Crystal; Space group; Theory; Remark; Excess enthalpy over a mechanical mixture of C2/c ZrSnO4 and C2/c HfSnO4 [meV/atom]
HfZrSn2O8; C2; hybrid DFT (HSE06); doubtful: it includes the strain energy of another functional's geometry; 0.324